When tetragonal PdBa3Br4 in I4/mcm is calculated with r2SCAN+rVV10, the net magnetic moment μ is 0.00 μ_B/atom.